## ZrTaCu₂ (space group #99), (001) plane strained biaxially by +3%, remaining dimensions unchanged
DFT-PBEsol results
density of electronic states g(E) within roughly 0.4 eV on either side of the Fermi level: 0.954 states/eV per atom
ΔE vs. the undeformed cell: 26.24 meV/atom
mean biaxial stress (tension positive): 8.456 GPa